First-principles data

amorphous indium gallium zinc oxide with an atomic ratio of In:Ga:Zn = 1:1:4, O atom (bonded to 1 In, 1 Ga and 1 Zn; 3.13 Å from the defect) at an O vacancy holding one H (charge -1; as H on metal; the missing O was bonded to 1 In, 1 Ga and 2 Zn; nearest metals Ga at 1.9 Å, Zn at 2.1 Å, In at 2.4 Å, Zn at 2.6 Å and In at 3.3 Å) by HSE06 on r2SCAN geometries (remark: such values missed their lab check; a learned potential made the glass; it may ionize in a larger cell; metals trap two of the electrons, and in HSE06 such forms are almost never as stable as charge +1) → quadrupole coupling C_Q of ¹⁷O 5.13 MHz
amorphous oxide of In and Ga in the atomic ratio 1:5, O atom (bonded to 3 Ga; 2.88 Å from the defect) (the lower in coupling of 2 such) at an O vacancy holding two H (charge 0; as two H on metals; the missing O was bonded to 3 Ga; nearest metals Ga at 1.9 Å, Ga at 1.9 Å, Ga at 2.1 Å, Ga at 3.1 Å and Ga at 3.6 Å) by r²SCAN (remark: such values missed their lab check; a learned potential made the glass) → quadrupole coupling C_Q of ¹⁷O 5.12 MHz, field-gradient asymmetry η 0.59
amorphous oxide of Ga and Zn in the atomic ratio 1:1, O atom (bonded to 2 Ga and 1 Zn at 1.83 to 1.91 Å), quenched sample no. 7, free of defects by LAK on r2SCAN geometries (remark: such values missed their lab check; a learned potential made the glass) → quadrupole coupling C_Q of ¹⁷O 5.47 MHz
amorphous In-Zn oxide (In:Zn = 2:1), O atom (bonded to 4 In at 2.12 to 2.40 Å), defect-free, quenched sample 4 by LAK on r2SCAN geometries (remark: such values missed their lab check; a learned potential made the glass; the sign means little, as η is near 1) → quadrupole coupling C_Q of ¹⁷O 2.23 MHz
amorphous oxide of In and Ga in the atomic ratio 2:1, O atom (bonded to 1 In and 2 Ga; 2.96 Å from the defect) at an O vacancy holding one H (charge +1; as H on metal; the missing O was bonded to 1 In and 2 Ga; nearest metals Ga at 1.8 Å, Ga at 2.0 Å, In at 2.6 Å, In at 3.3 Å and In at 3.3 Å) by HSE06 on r2SCAN geometries (remark: such values missed their lab check; a learned potential made the glass) → quadrupole coupling C_Q of ¹⁷O 5.30 MHz
amorphous oxide of Ga and Zn in the atomic ratio 1:5, O atom (bonded to 2 Ga and 1 Zn; 3.30 Å from the defect) at interstitial H (charge +1; as a hydroxyl; nearest metals Zn at 2.4 Å, Ga at 2.5 Å, Zn at 2.6 Å, Ga at 2.6 Å and Zn at 2.8 Å) by LAK on r2SCAN geometries (remark: such values missed their lab check; a learned potential made the glass) → quadrupole coupling C_Q of ¹⁷O 5.22 MHz
amorphous In-Ga-Zn oxide (In:Ga:Zn = 4:1:1), O atom (bonded to 1 In, 1 Ga and 1 Zn at 1.86 to 2.07 Å), defect-free, quenched sample 7 by LAK on r2SCAN geometries (remark: such values missed their lab check; a learned potential made the glass) → quadrupole coupling C_Q of ¹⁷O 4.59 MHz
amorphous indium gallium zinc oxide with an atomic ratio of In:Ga:Zn = 3:2:1, O atom (bonded to 3 In and 1 Ga at 1.83 to 2.29 Å), quenched sample no. 3, free of defects by r2SCAN with semicore states (remark: such values missed their lab check; a learned potential made the glass) → quadrupole coupling C_Q of ¹⁷O -3.42 MHz
amorphous indium gallium zinc oxide with an atomic ratio of In:Ga:Zn = 1:3:2, O atom (bonded to 2 In and 1 Ga; 3.39 Å from the defect) at an O vacancy (charge +2; the missing O was bonded to 1 In, 1 Ga and 2 Zn; nearest metals Ga at 2.0 Å, Zn at 2.1 Å, Zn at 2.5 Å, In at 2.7 Å and Ga at 3.5 Å) by LAK on r2SCAN geometries (remark: such values missed their lab check; a learned potential made the glass; includes a lasting rearrangement of the glass; the sign means little, as η is near 1) → quadrupole coupling C_Q of ¹⁷O 4.18 MHz
amorphous oxide of In and Zn in the atomic ratio 5:1, O atom (bonded to 3 In and 1 Zn; 3.82 Å from the defect) at interstitial H (charge +1; as a hydroxyl; nearest metals Zn at 2.5 Å, In at 2.6 Å, In at 2.7 Å, In at 2.9 Å and In at 3.1 Å) by LAK on r2SCAN geometries (remark: such values missed their lab check; a learned potential made the glass) → quadrupole coupling C_Q of ¹⁷O -2.38 MHz
amorphous indium gallium zinc oxide with an atomic ratio of In:Ga:Zn = 3:1:1, O atom (bonded to 3 In and 1 Zn; 2.62 Å from the defect) at interstitial H (charge -1; as H on metal; nearest metals Zn at 1.9 Å, In at 1.9 Å, In at 2.1 Å, In at 3.1 Å and In at 3.2 Å) by r²SCAN (remark: such values missed their lab check; a learned potential made the glass; usually not the lowest form at this charge; includes a lasting rearrangement of the glass) → quadrupole coupling C_Q of ¹⁷O 3.13 MHz, field-gradient asymmetry η 0.29
amorphous oxide of In and Ga in the atomic ratio 1:2, O atom (bonded to 1 In and 2 Ga; 3.32 Å from the defect) at an O vacancy with one H 2.3 Å away (charge -1; as H on metal; the missing O was bonded to 1 In and 3 Ga; the metals nearest to the vacant site are Ga at 1.6 Å, Ga at 1.7 Å, Ga at 2.3 Å, In at 2.7 Å and Ga at 3.3 Å) by r²SCAN (remark: such values missed their lab check; a learned potential made the glass; metals trap two of the electrons, and in HSE06 such forms are almost never as stable as charge +1) → quadrupole coupling C_Q of ¹⁷O 5.80 MHz, field-gradient asymmetry η 0.22
amorphous In-Ga oxide (In:Ga = 1:1), O atom (bonded to 2 In and 1 Ga; 3.08 Å from the defect) at an O vacancy holding one H (charge -1; as H on metal; the missing O was bonded to 1 In and 2 Ga; nearest metals Ga at 1.6 Å, Ga at 1.6 Å, In at 2.3 Å, In at 3.4 Å and Ga at 3.6 Å) by HSE06 on r2SCAN geometries (remark: such values missed their lab check; a learned potential made the glass; metals trap two of the electrons, and in HSE06 such forms are almost never as stable as charge +1) → quadrupole coupling C_Q of ¹⁷O 5.38 MHz
amorphous oxide of In and Zn in the atomic ratio 1:5, O atom (bonded to 1 In and 3 Zn; 2.90 Å from the defect) at an O vacancy holding one H (charge -1; as H on metal; the missing O was bonded to 4 Zn; nearest metals Zn at 1.9 Å, Zn at 1.9 Å, Zn at 2.0 Å, Zn at 2.5 Å and In at 3.0 Å) by r²SCAN (remark: such values missed their lab check; a learned potential made the glass; it may ionize in a larger cell; metals trap two of the electrons, and in HSE06 such forms are almost never as stable as charge +1) → quadrupole coupling C_Q of ¹⁷O 3.29 MHz, field-gradient asymmetry η 0.28
amorphous oxide of Ga and Zn in the atomic ratio 5:1, O atom (bonded to 2 Ga and 1 Zn at 1.82 to 2.06 Å) (the higher in coupling of 2 such), quenched sample no. 4, free of defects by LAK on r2SCAN geometries (remark: such values missed their lab check; a learned potential made the glass) → quadrupole coupling C_Q of ¹⁷O 4.19 MHz
amorphous indium gallium zinc oxide with an atomic ratio of In:Ga:Zn = 10:1:1, O atom (bonded to 4 In; to 3 In without the defect; 3.78 Å from the defect) at interstitial H (charge +1; as a hydroxyl; nearest metals In at 2.6 Å, In at 2.6 Å, Zn at 2.7 Å, In at 2.8 Å and In at 3.3 Å) by r²SCAN (remark: such values missed their lab check; a learned potential made the glass) → quadrupole coupling C_Q of ¹⁷O 2.31 MHz, field-gradient asymmetry η 0.56
amorphous indium gallium zinc oxide with an atomic ratio of In:Ga:Zn = 1:1:2, O atom (bonded to 2 In, 1 Ga and 1 Zn; 3.65 Å from the defect) at interstitial H (charge -1; as H on metal; nearest metals Ga at 1.6 Å, In at 2.2 Å, Zn at 2.6 Å, Zn at 2.7 Å and Ga at 3.6 Å) by HSE06 on r2SCAN geometries (remark: such values missed their lab check; a learned potential made the glass; usually not the lowest form at this charge; includes a lasting rearrangement of the glass) → quadrupole coupling C_Q of ¹⁷O 2.96 MHz
amorphous InGaZnO4 (cooled at 270 K/ps), O atom (bonded to 2 Ga and 1 Zn; 3.62 Å from the defect) at an O vacancy with one H 3.5 Å away (charge -1; as H on metal; the missing O was bonded to 1 In and 3 Zn; the metals nearest to the vacant site are In at 1.6 Å, In at 1.8 Å, Zn at 2.0 Å, Zn at 3.6 Å and In at 3.9 Å) by r²SCAN (remark: such values missed their lab check; a learned potential made the glass; metals trap two of the electrons, and in HSE06 such forms are almost never as stable as charge +1; includes a lasting rearrangement of the glass) → quadrupole coupling C_Q of ¹⁷O 3.73 MHz, field-gradient asymmetry η 0.77
amorphous In-Ga-Zn oxide (In:Ga:Zn = 2:1:3), O atom (bonded to 1 In and 4 Zn; 3.13 Å from the defect) at an O vacancy (charge +2; the missing O was bonded to 2 In and 1 Zn; nearest metals Zn at 2.4 Å, Zn at 2.6 Å, In at 2.7 Å, In at 3.0 Å and In at 3.1 Å) by LAK on r2SCAN geometries (remark: such values missed their lab check; a learned potential made the glass) → quadrupole coupling C_Q of ¹⁷O -1.82 MHz
amorphous indium gallium zinc oxide with an atomic ratio of In:Ga:Zn = 2:1:2, O atom (bonded to 2 In and 1 Ga at 1.84 to 2.18 Å), quenched sample no. 5, free of defects by r2SCAN with semicore states (remark: such values missed their lab check; a learned potential made the glass) → quadrupole coupling C_Q of ¹⁷O 4.87 MHz
amorphous In-Ga-Zn oxide (In:Ga:Zn = 3:1:2), O atom (bonded to 2 In, 1 Ga and 1 Zn; 2.76 Å from the defect) at an O vacancy with one H 2.8 Å away (charge -1; as H on metal; the missing O was bonded to 1 In, 1 Ga and 2 Zn; the metals nearest to the vacant site are Ga at 1.5 Å, In at 1.8 Å, Zn at 2.7 Å, Zn at 2.9 Å and Zn at 3.0 Å) by LAK on r2SCAN geometries (remark: such values missed their lab check; a learned potential made the glass; it may ionize in a larger cell; metals trap two of the electrons, and in HSE06 such forms are almost never as stable as charge +1) → quadrupole coupling C_Q of ¹⁷O 3.09 MHz
amorphous In-Ga oxide (In:Ga = 3:1), O atom (bonded to 3 In and 1 Ga at 1.95 to 2.24 Å), defect-free, quenched sample 7 by LAK on r2SCAN geometries (remark: such values missed their lab check; a learned potential made the glass) → quadrupole coupling C_Q of ¹⁷O 2.15 MHz
amorphous oxide of In and Zn in the atomic ratio 1:2, O atom (bonded to 4 Zn; 2.97 Å from the defect) at interstitial H (charge +1; as a hydroxyl; nearest metals Zn at 2.5 Å, In at 2.6 Å, Zn at 2.6 Å, Zn at 2.6 Å and In at 3.0 Å) by r²SCAN (remark: such values missed their lab check; a learned potential made the glass; includes a lasting rearrangement of the glass) → quadrupole coupling C_Q of ¹⁷O 1.26 MHz, field-gradient asymmetry η 0.68
amorphous In-Ga-Zn oxide (In:Ga:Zn = 1:3:6), O atom (bonded to 2 In and 2 Zn at 2.08 to 2.14 Å), defect-free, quenched sample 6 by LAK on r2SCAN geometries (remark: such values missed their lab check; a learned potential made the glass) → quadrupole coupling C_Q of ¹⁷O 3.10 MHz